- CH3C(C)C(C)CH2* + O* → CH3C(C)C(C)CH* + OH* on Ru(10-11): rev-vdW-DF2 length of the breaking C-H bond in the transition state 1.46 Å, H-O bond length in the transition state (forming bond) 1.26 Å, modulus of the imaginary harmonic frequency of the transition structure on a rigid slab 1598 cm^-1, net QTAIM charge on the adsorbate in the transition state -1.96 e, zero-point energy contribution to the forward activation barrier -0.16 eV